Computed values

When tetragonal Hf-Ga compound Hf$_{3}$Ga$_{2}$ (P4/mbm) is calculated with hybrid DFT (HSE06), the volume is 19.4 Å³ per atom.